Simulation summary

Formula	Space group	System	Method	Remark	Result
4H-SiC(0001), with one H on each top Si atom, after replacing 6.1 H per nm² by Br	-	removal of one surface atom as SiBr(g), 0.98 nm² cell	RPBE//r2SCAN+rVV10	not checked against measurements; an upper bound; on the hexagonally stacked one of this polytype's two terraces	energy required for removal at the least strongly held site found, any ligands being taken from the surface 7.30 eV
the gas-phase protolysis NbClF4 + HCl → NbCl2F3 + HF	-	-	PW6B95-D3(BJ)//ωB97X-D3(BJ)	the same calculation in ωB97M-V missed its lab check on transition metals' reaction enthalpies	ΔHr(T = 298 K) 24.9 kJ/mol
Hf(CH3)* → Hf* + CH3* (HfSi(210), b < c < a, Si-terminated)	-	-	RPBE//rev-vdW-DF2	this method puts whole depositions too far uphill	reaction energy E_rxn, non-interacting separate adsorbates 1.20 eV
OH/H-terminated GaAs(110) (one OH on each surface Ga, one H on each surface As)	-	loss peak (mostly the O-H stretch of OH bonded to Ga) in the infrared difference spectrum (after less before, reacting groups only, field normal to the surface, 20 cm-1 line width) of the step O-H* + MoO2Cl2 → O-MoO2Cl* + HCl, 1.4 nm² cell	r2SCAN+rVV10	not checked against measurements; the product may have lower forms	per-cell reduction in infrared intensity IIR, from peak height as a single-line equivalent 35 km/mol
orthorhombic ordered Mg0.5Zn0.5O	Pmc21	Mo_Mg center, an ordered alloy	r2SCAN with HSE06 band edges	a further charge may be stable	maximum stable charge state 4 e; minimum stable charge q_min 1 e
antipolar orthorhombic ZrO2 (Pbca) with 12.5% of the cations replaced by V and 6.25% of the anions by N	-	stress-free, one quasi-random Zr28V4O60N4 cell	GGA-PBEsol	not checked against measurements; the polar phase is strongly distorted; a more distorted form of the stress-free polar phase is lower	E − E_Pca2_1 24.9 meV per formula unit
clean Si(001)-(2×1) surface	-	band of the umbrella of SnH3 bonded to Ge (one mode per cell) at the reacting site after the step SnH4(g) → SnH3* + H* (at neighbouring atoms of two dimers in one row (bare Ge and bare Ge)), 2.4 nm² cell	r2SCAN+rVV10	not checked against measurements; the product may have lower forms	IIR per cell (E ⊥ surface) 160 km/mol
F-for-O substitution in amorphous Ga-Zn oxide with 1 Ga to every 1 Zn	-	at an O site originally bonded to Ga at 1.83 Å, Ga at 1.84 Å, Zn at 1.98 Å	r²SCAN	a learned potential made the glass; not checked against measurements; one site in one model; one of its charges may have a lower form; includes a lasting rearrangement of the glass	E_CBM - E(+1/-1) -0.42 eV
interstitial H near the interfaces of the HfO2/SiO2/Si(110) structure	-	1.2 Å into the Si from interface 1, the upper (110) face of Si against SiO2, bonded to 1 O at charge +1, bonded to 1 Si at charge -1	r²SCAN	one site in one model; its depth differs with its charge; the same calculation in HSE06 missed its lab check	+1/-1 trap level above the silicon valence band edge 0.53 eV
alpha-quartz GeO2	P3121	F_O center, net spin 0 μB at charge +1 and 1 μB at charge 0	HSE06 + one-dimensional multiphonon theory	one charge is never the lowest (negative U); one vibration describes it poorly; from an extrapolated curve; other routes probably dominate; such values missed their lab check badly, and real capture can be far faster	electron-capture cross section of the +1 charge state at room temperature, direct multiphonon process 3.1e-15 cm²; electron-capture cross section of the +1 charge state at 150 K, direct multiphonon process 5.2e-17 cm²; electron-capture cross section of the +1 charge state at 450 K, direct multiphonon process 1.6e-14 cm²; direct multiphonon rate coefficient for electron capture at room temperature into the defect with initial charge q = +1 5.6e-08 cm³/s; thermal activation energy of σn near 300 K, electron capture at q = +1 0.12 eV
B-Nb2O5	-	Zr_Nb center	HSE	less sure for a partly filled d or f shell; the host's gap is unsure	E(+1/-1) - E_VBM 1.09 eV; E_CBM - E(+1/-1) 2.99 eV
C on Si's site with added H near the interface of SiO2 on Si0.75Ge0.25(001) strained to Si	-	3.5 Å into the Si0.75Ge0.25 from interface 1	HSE	one site in one model; not checked against measurements	Eb,H (positive if bound) w.r.t. interstitial H 8.3 Å into Si0.75Ge0.25 at EF = EV(Si0.75Ge0.25) 0.85 eV; H trapping energy relative to the H interstitial 8.3 Å into Si0.75Ge0.25 (positive = bound), EF at the gap center of Si0.75Ge0.25 1.30 eV; dissociation energy to interstitial H 8.3 Å inside the Si0.75Ge0.25, Fermi level at the bottom of the Si0.75Ge0.25 conduction band 1.13 eV
gaseous W(C2Me2)(CO)4	-	name: (2-butyne)tetracarbonyltungsten	binary-encounter-Bethe (BEB) theory on G0W0 levels//ωB97X-D3(BJ)	not checked against measurements	total EI cross section (50 eV) 26.6 Å²; total EI cross section (70 eV) 28.5 Å²; total EI cross section (100 eV) 28.2 Å²; total EI cross section (200 eV) 22.9 Å²; total EI cross section (500 eV) 13.8 Å²; total EI cross section (1000 eV) 8.43 Å²
aqueous-phase reaction of HF plus H3O⁺ with the aluminum silicate model cluster Al(OH)2(H2O)–OSi(OH)3 that breaks the Al–O bond	-	3 further explicit waters, etchant at 1 mol/L, its parts already together, a path on which the metal first binds the new group	r2SCAN-D4/SMD//B3LYP-D4	this method missed its lab check; the change with temperature is unreliable; the metal has fewer neighbors than in many solids, so may react far more easily than its film; the metal may hold too few waters; ωB97M-V's barriers on metals are below measured ones; forms with a further bridge, which can be much lower, were left out	common logarithm of the transition-state theory (TST) rate per bond per second with 1 molar pre-associated etchant at 80 °C 3.6
fluorinated wurtzite ZnO(10-10), with 11.9 F per nm²	-	ligand transfer F* + CF3COOH → CF3COO* + HF, which hands CF3COO to a top Zn atom (originally bonded to 4 F and 1 O), 1.34 nm² cell	r2SCAN+rVV10	not checked against measurements; the surface is metastable, as it has a lower form	pre-reaction adsorption energy, negative for a bound state -1.09 eV; reaction energy with products still adsorbed, relative to the separated reactants -0.65 eV; energy of reaction from isolated reactants to desorbed products, with the surface in its most stable structure found -0.34 eV
amorphous InGaZnO_x (In/Ga/Zn molar ratio 2/1/1)	-	In atom (bonded to 6 O; to 7 O without the defect; 2.44 Å from the defect) at an O vacancy (charge +2; the missing O was bonded to 3 In and 1 Zn; nearest metals In at 2.2 Å, In at 2.4 Å, In at 2.4 Å, Zn at 2.9 Å and Ga at 3.5 Å)	LAK on r2SCAN geometries	such values missed their lab check, which had only other elements; a learned potential made the glass; includes a lasting rearrangement of the glass	¹¹⁵In quadrupolar coupling constant C_Q -175 MHz
tetragonal Os2Al3	I4/mmm	free-standing [110] nanowire (d = 1.18 nm), 35 atoms per repeat, as Al21Os14	PBEsol on rescaled r2SCAN geometries	not checked against measurements; partly reconstructed from the ideal cut	formation energy per atom relative to the parent bulk crystal at 0 K 0.752 eV/atom; excess energy per unit nominal surface area at 0 K 2.60 J m-2
a-SiO2 (4.1 OH/nm²)	-	band of the O-H stretch of OH bonded to Si (2 modes per cell) at the reacting site before the step O-H* + SiMe3(NC4H8) → O-SiMe2(NC4H8)* + CH4, 1.5 nm² cell	rev-vdW-DF2	one small patch, and a learned potential made the glass	bond length averaged over the stretching bonds 0.970 Å
wet-chemical oxidation of the germanium–silicon bond in Ge(OH)3–SiH3 (SiGe cluster model) by aqueous peracetic acid	-	3 further explicit waters, etchant at 1 mol/L, multistep oxidation	ωB97M-V/SMD//B3LYP-D4	this method missed its lab check; ωB97M-V's barriers for Ge and SiGe are far above those from measured etch rates	gas-phase electronic contribution to the activation free energy at 25 °C 19.6 kJ/mol; continuum solvation contribution to ΔG‡ at 25 °C -6.8 kJ/mol; ZPE correction to the activation free energy at 25 °C -1.7 kJ/mol; thermal enthalpy contribution to the Gibbs free energy of activation at 25 °C -2.7 kJ/mol
C(100)-(2×1):F diamond with one F per dimer C	-	etch step (*C)2(*CF)CF + HF(g) → (*C)(*CF)CF2 + *CH (HF breaking the C-C back bond), 1.01 nm² cell	transition-state theory on rev-vdW-DF2//r2SCAN+rVV10	r2SCAN+rVV10 missed its lab check on barriers	log₁₀ of the barrier-crossing rate (s⁻¹ per free site) from the gas phase at 25 °C and 1 Torr -110.0; log₁₀ of the barrier-crossing rate (s⁻¹ per free site) from the gas phase at 250 °C and 1 Torr -61.8; log₁₀ of the barrier-crossing rate (s⁻¹ per free site) from the gas phase at 600 °C and 1 Torr -36.0
GaN	-	Fe_Ga-F_i complex, net spin 4 μB at charge 0 and 5 μB at charge -1	HSE	the same atoms are lower as another defect	E(0/-1) - E_VBM 0.93 eV; E_CBM - E(0/-1) 2.28 eV
8-formula-unit BaTiO3 perovskite supercell with 1 In substituted for Ti and 1 F for O	-	lowest arrangement found, stress-free, space group P1, pseudocubic axes a ≤ b ≤ c	r2SCAN+rVV10	not checked against measurements; the cell is polar, so this may be a frozen ferroelectric's response; includes local shifts around the defects	ionic dipole moment per unit volume from formal charges 18.9 μC/cm2
8-formula-unit BaTiO3 perovskite supercell with 4 Bi substituted for Ba and 4 Sc for Ti	-	one quasi-random cell, stress-free	LDA	not checked against measurements	energy with respect to 0.5 BaTiO3 + 0.5 BiScO3 in their perovskite phases 121.2 meV per formula unit
trigonal Ni2Al3	P-3m1	Na_Al center, the lowest of the inequivalent sites	RPBE on r2SCAN geometries	not checked against measurements	solution energy of Na relative to bulk Na and bulk Al 2.92 eV
pristine Al(111) after an uptake of 14.5 H atoms nm⁻²	-	recoil ejection of AlH from the surface, kick along the outward normal to the group AlH as a whole, which has 3 Al-H bonds to the surface and whose Al lies 1.58 Å below the highest atom, 0.83 nm² cell at 0 K, one trajectory after a recoil of 4.146 eV, the departing fragment being the kicked atoms with any ligands that hung on them, less any that have broken away	r2SCAN molecular dynamics	-	magnetic moment within the departing fragment's atomic spheres at 9.99 fs 0.00 Bohr magnetons; magnetic moment within the departing fragment's atomic spheres at 22.38 fs 0.00 Bohr magnetons; magnetic moment within the departing fragment's atomic spheres at 36.94 fs 0.00 Bohr magnetons; magnetic moment within the departing fragment's atomic spheres at 52.04 fs 0.00 Bohr magnetons; magnetic moment within the departing fragment's atomic spheres at 69.55 fs 0.00 Bohr magnetons; magnetic moment within the departing fragment's atomic spheres at 92.38 fs 0.15 Bohr magnetons
Si vacancy in the terminating Si layer of C11b WSi2(001)	-	ideal cut, lowest-energy termination	RPBE	the same calculation in r2SCAN missed its lab check on pure metals' adatoms; this ideal face wouldn't be stable in equilibrium	migration activation energy 0.71 eV
monoclinic HfO2	P21/c	N_O-Ti_Hf complex, charge -1, on the O site with 4 Hf at 2.14 to 2.25 Å, atom: Ti with 1 N at 1.94 Å and 6 O at 1.96 to 2.35 Å, part of the defect	r²SCAN	-	Ti Bader charge q (ground state) 2.25 e
indium zinc oxide (amorphous, 2 In per 1 Zn)	-	O atom (bonded to 2 In and 2 Zn; 3.13 Å from the defect) at an O vacancy holding one H (charge +1; as H on metal; the missing O was bonded to 3 In; nearest metals In at 1.7 Å, In at 2.0 Å, In at 3.3 Å, Zn at 3.5 Å and In at 3.6 Å)	r²SCAN	not checked against measurements; a learned potential made the glass; includes a lasting rearrangement of the glass; without the cell's charged background, about 0.2 eV higher per unit of positive charge; with the core hole its sign may differ	O 1s binding energy shift in the initial-state approximation, relative to the O mean in the pristine film 0.20 eV; change in the atom's initial-state O 1s binding energy on introducing the defect -0.09 eV
cleavage of one Mo–(CH3)3CN bond in adsorbed Mo((CH3)3CN)2(N(CH3)2)2 to give Mo((CH3)3CN)(N(CH3)2)2* + (CH3)3CN* on the Mo(321) slab precovered by 9.0 NH species per nm²	-	1.67 nm² cell	optB88-vdW//rev-vdW-DF2	the same calculation in rev-vdW-DF2 missed its lab check on clean surfaces' barriers; the barrier may be far too high, as the path may not begin at the reactant's lowest pose; the layer rearranges into a higher form than its reference, and a lower one may exist; the search may have missed a lower arrangement of the layer; DFT didn't follow the whole path	transition-state energy relative to the gas-phase reactant 0.18 eV
initial intermediate in aqueous-phase Si–O bond breaking by HF in the Si(OH)2F–OSi(OH)3 cluster model of SiO2	-	1 further explicit water, etchant at 1 mol/L, associative path; at this point: adduct	ωB97M-V/SMD//B3LYP-D4	-	Wiberg bond order between the central Si and the leaving O 0.64; intrinsic atomic orbital partial charge on the central silicon atom 1.97 e; net atomic charge of the leaving O from IAO population analysis -1.03 e
h-BN	-	B_N center, at the measured lattice, charge -1, spin 1/2, about C3v symmetry, nucleus: B with 2 N at 1.46 Å and 1 B at 1.57 Å, 1.57 Å from the atom with the most spin, mean of 3 alike	r2SCAN on HSE06 geometries	in a test radical the isotropic part was over 25% off the all-electron value	isotropic component of the boron-11 hyperfine interaction -13.3 MHz; ¹¹B anisotropic hyperfine constant b (A∥ = a + 2b) 5.44 MHz
AlH3(N(CH3)3) adsorbed on Al-terminated θ-CuAl2(001) precovered with 2.2 Me-amd per nm²	-	1.83 nm² cell, Me-amd: N,N'-dimethylacetamidinate	rev-vdW-DF2	the layer has a lower arrangement that the search missed	q_ads (Bader) -0.72 e; Δφ on adsorption -0.18 eV; largest harmonic frequency of the adsorbed species 3045 cm^-1